SiO2/Si(001) interface, Si atom (bonded to 1 Cl at 2.06 Å and 3 Si at 2.32 to 2.41 Å; bonded to the added Cl; 0.8 Å into the Si from the interface) at a Si dangling bond (backed by three Si, a model of the Pb1 centre) with added Cl (charge 0; at the interface) in a stack
functional: HSE06 ΔSCF
remark: atoms' shifts narrowly missed their lab check; one small model of the interface; the frozen core made Si's shifts 12% too large in test molecules
Si 2p CLS vs. the average BE inside defect-free Si: 0.92 eV